{"formula": "α-cristobalite SiO2(101) with 4.9 F per nm²", "case": "etch step (*O)3SiF + HF(g) + HF(g) → (*O)2SiF2 + *OH + HF(g) (HF breaking the Si-O back bond, with a second HF as the proton's relay), 1.63 nm² cell", "xc": "r2SCAN+rVV10", "remark": "charges from the smooth valence density", "Bader effective charge of the reacting Si atom at the reaction's saddle point [e]": 3.28, "Bader effective charge of the reacting O atom at the reaction's saddle point [e]": -1.56}